Calculated properties

We ran MACE-MPA-0+D3(BJ) (machine-learned potential) on the neutral Fe vacancy (V_Fe) in marcasite FeS₂ in #58 (24-atom cell, S-rich) and found that its formation energy is 0.59 eV.